Computed values

Formula; Symmetry; Case; Theory; E_vac − EF [eV]
monoclinic S3Ta(100); C2/m; -; r2SCAN meta-GGA; 4.7
Hf4Al3; P6/mmm; (21-31) surface; r2SCAN meta-GGA; 4.0
hexagonal Ga2Ge4Mn6Sc(11-20); P-6m2; -; r2SCAN meta-GGA; 3.9
YAg2Zn3; P6/mmm; (11-20) surface; r2SCAN meta-GGA; 3.9
GdNiO3; Pnma; (121) surface; r2SCAN meta-GGA; 5.9
Zr3Zn; I4/mmm; (112) surface; r2SCAN meta-GGA; 4.0
orthorhombic PuSi(211); Pnma; -; r2SCAN meta-GGA; 3.3
Os2Zn2B; Cmcm; (010) surface; r2SCAN meta-GGA; 3.9
LaCu; Pnma; (210) surface; r2SCAN+rVV10; 3.1
orthorhombic Ac7Rh5(041); Cmcm; -; r2SCAN meta-GGA; 2.5
orthorhombic GaS2Tb3(103); Immm; -; r2SCAN meta-GGA; 3.2
AlC3Nb4 MAX phase(10-12); -; -; r2SCAN meta-GGA; 3.5
cubic GaMnV6(201); Pm-3; -; r2SCAN meta-GGA; 4.3
L12-ordered CoNi3(221); -; -; r2SCAN meta-GGA; 4.6
tetragonal CuSb4Y2(112); P-4m2; -; r2SCAN+rVV10; 4.4
L10 PtZn; P4/mmm; (100) surface; r2SCAN+rVV10; 4.4
tetragonal HgPPd5(112); P4/mmm; -; r2SCAN meta-GGA; 4.8
orthorhombic AlIrSc(102); Pnma; -; r2SCAN meta-GGA; 3.8
hexagonal MoN2Zr(10-15); P63/mmc; -; r2SCAN meta-GGA; 3.7
Fe3Ni; Cmmm; (113) surface; r2SCAN meta-GGA; 4.6
Y12Ag5In; Immm; (111) surface; r2SCAN meta-GGA; 3.3
orthorhombic Al2BaCa2Si2(011); Immm; -; r2SCAN meta-GGA; 2.0
Th2Cu2Sn; P4/mbm; (301) surface; r2SCAN meta-GGA; 3.3
rhombohedral Hf2Te3(11-20); R-3; -; r2SCAN+rVV10; 4.6
tetragonal Ga2Hf2Tc(310); P4/mbm; -; r2SCAN meta-GGA; 4.5
cubic HfMoNb2(210); F-43m; -; r2SCAN meta-GGA; 3.9
tetragonal Co8Pt(100); I4/mmm; -; r2SCAN+rVV10; 4.4
NaYIrO4; Pnma; (101) surface; r2SCAN meta-GGA; 1.6
triclinic NaTe10Zr5(01-1); P-1; -; r2SCAN+rVV10; 3.8
Ba3Al2Sn2; Immm; (001) surface; DFT (PBEsol); 1.9
cubic Ru16SbSi15(211); Fm-3m; -; r2SCAN meta-GGA; 4.7
L10 FePt(102); -; -; r2SCAN meta-GGA; 4.2